{"formula": "amorphous InGaZnO4 of low density (5.53 g/cm³)", "case": "O atom (bonded to 1 In, 1 Ga and 1 Zn; 3.77 Å from the defect) at an O vacancy (charge +2; the missing O was bonded to 3 In and 1 Ga; nearest metals Ga at 2.1 Å, In at 2.4 Å, In at 2.4 Å, In at 2.6 Å and In at 3.1 Å)", "xc": "r2SCAN meta-GGA", "remark": "such values missed their lab check; a learned potential made the glass", "quadrupole coupling C_Q of ¹⁷O [MHz]": 5.54, "field-gradient asymmetry η": 0.69}